We ran AM05 on RuPd5GeSi2 (Amm2) and found that its average DOS within approximately ±0.2 eV of the Fermi level is 0.479 states/eV per atom. We ran PBEsol on Ta2SiGe (P2/m) and found that its formation energy is -0.21 eV per atom. We ran r²SCAN on Al5AsSb4 (R3m) (biaxially strained by -0.8% in the (0001) plane) and found that its lowest optical phonon frequency at Γ (imaginary shown as negative) is 40.48 1/cm, its directionally averaged lattice thermal conductivity κ_L at 300 K is 36.46 W m-1 K-1, its κ_ph(300 K) perpendicular to the c axis is 40.41 W m-1 K-1 and its directionally averaged lattice thermal conductivity at 300 K without isotope scattering is 37.37 W m-1 K-1. We ran HSE06 on MoBr3 (C2/m) and found that its magnetic moment is 0.00 μB per atom. When Be2ZnSe2Te (I-4m2) is calculated with PBEsol, the Debye temperature from elastic wave velocities is 339.9 K. When Mg3ZnO4 (C2/m) (-0.75% biaxial strain in the (100) plane) is calculated with PBEsol, the volume per atom is 9.3 Å³ per atom. When Y4S2TeSeH4 (C2/m) is calculated with PET-OMAD-S (machine-learned potential), the lowest optical phonon frequency at Γ (imaginary shown as negative) is 117.4 1/cm. We ran SG4 on Be2Zn2TeS3 (Pm) and found that its formation energy is -0.68 eV per atom. We ran SCAN on SiGe3S4Se4 (Imm2) (remark: doubtful: it includes the strain energy of another functional's geometry) and found that its formation energy is -0.39 eV per atom. We ran PBEsol on MgZn3Se3Te (Pmm2) and found that its formation energy is -0.72 eV per atom. When Sn2CGe (P3m1) is calculated with PBEsol, the lowest optical phonon frequency at Γ (imaginary shown as negative) is 27.65 1/cm. When Mo2SSe2Te (P3m1) (lattice parameters set to Sn2SSe2Te values) is calculated with rVV10, the magnetic moment is 0.67 μB per atom. When 3R-WS2 (R3m) (+1.2% shear deformation between [11-20] and [1-100]) is calculated with LDA, the lowest optical phonon frequency at Γ (imaginary shown as negative) is 299.1 1/cm. When CaHe2TiF6 (Fm-3m) is calculated with HSE06, the calculated direct band gap is 7.056 eV. We ran r²SCAN on RhAl3S6 (R-3) (+1.6% uniaxial strain along [0001], other dimensions held) and found that its ΔE vs. the undeformed cell is 1.873 meV/atom and its uniaxial stress (tension positive) is 2.142 GPa. When ottemannite Sn2S3 (-1.5% (001) biaxial strain, out-of-plane dimension fixed) is calculated with r2SCAN+rVV10, the lowest optical phonon frequency at Γ (imaginary shown as negative) is 36.43 1/cm. When Zr2SnS5Se (P3m1) (P = 2 GPa) is calculated with r2SCAN+D3(BJ), the a-axis lattice constant is 3.657 angstrom, the length of lattice vector c is 17.12 angstrom, the crystallographic density D_x is 4.528 g/cm³, the mean distance to the closest neighbouring atom is 2.567 angstrom, the minimum first-shell coordination distance d_min of Se is 2.671 angstrom and the d_max from Se to its first coordination shell is 2.671 angstrom. When ScCu2GaO4 (P-3m1) is calculated with PET-OMat-S (machine-learned potential), the elastic constant C44 is 18.31 GPa, the Poisson's ratio (Voigt–Reuss–Hill average) is 0.360, the longitudinal wave velocity of the polycrystalline aggregate is 6.161 km/s, the isotropic aggregate V_S is 2.881 km/s and the Debye temperature from elastic wave velocities is 418.8 K. When TaNbC2 (Pmmn) is calculated with MACE-MPA-0 (machine-learned potential) (remark: without LO-TO splitting), the maximum zone-center phonon frequency (no LO-TO splitting) is 642 1/cm. We ran PBEsol on HfMoGe (Pnma) (biaxially strained by -0.5% in the (010) plane) and found that its volume per atom is 16.7 Å³ per atom. We ran PET-OMAD-S+D3(BJ) (machine-learned potential) on KGaGeSe4 (I-4) and found that its K_0 is 20 GPa. When InAl3P3As (Pmm2) is calculated with PBEsol, the K_0 is 78 GPa. When LaIrNi (P-6m2) is calculated with PET-OMat-S (machine-learned potential) (remark: without LO-TO splitting), the maximum zone-center phonon frequency (no LO-TO splitting) is 256 1/cm. We ran PBEsol+D3(BJ) on HgTe (P3221) (+2.4% shear deformation between [11-20] and [0001]) and found that its ΔE vs. the undeformed cell is 1.253 meV/atom and its shear stress is 0.598 GPa.